Computed values

## InGaZnO<sub>4</sub> (amorphous, quench rate = 3 K/ps), Ga atom (bonded to 5 O; 3.42 Å from the defect) at an O vacancy (charge +2; the missing O was bonded to 3 In and 1 Zn; nearest metals In at 2.2 Å, In at 2.3 Å, In at 2.6 Å, Zn at 2.7 Å and Ga at 3.1 Å)
LAK on r²SCAN geometries results
remark: such values missed their lab check; a learned potential made the glass; the sign means little, as η is near 1
C_Q (e²qQ/h) of ⁷¹Ga: 22.1 MHz